DFT results

[MACE-MPA-0 (machine-learned potential)] Y4O3 (No. 139): ΔH_f = -2.5 eV atom⁻¹